Compound & Method & Valence offset (film less substrate) [eV] & Conduction offset (film less substrate) [eV] \\
\hline
MnPS$_{3}$ (001) with a TiS$_{2}$ (0001) overlayer & r2SCAN+rVV10 with HSE06 band edges & 0.578 & -1.80 \\
ThO$_{2}$ (110) with a SrF$_{2}$ (110) overlayer, lattice match 2 & r2SCAN+rVV10 with HSE06 band edges & -3.06 & -0.0240 \\
rhombohedral InSe (0001) with a MgMoO$_{4}$ (110) overlayer & r2SCAN+rVV10 with HSE06 band edges & -2.19 & 1.80 \\
GaP (110) with a MgSiN$_{2}$ (010) overlayer & r2SCAN+rVV10 with HSE06 band edges & -1.69 & 1.68 \\
SrTiO$_{3}$ (100) with a RbLuS$_{2}$ (0001) overlayer & r2SCAN+rVV10 with HSE06 band edges & 2.85 & 2.75 \\
P-3m1 MgCl2(0001) on Pm-3m KHgF3(110) & r2SCAN+rVV10 with HSE06 band edges & -2.12 & 2.72 \\
Bi$_{12}$SiO$_{20}$ (100) with a KAlF$_{4}$ (001) overlayer & r2SCAN+rVV10 with HSE06 band edges & -2.54 & 3.79 \\
Na$_{2}$HgO$_{2}$ (001) with a CaO (100) overlayer, lattice match 2 & r2SCAN+rVV10 with HSE06 band edges & 0.0217 & 2.54 \\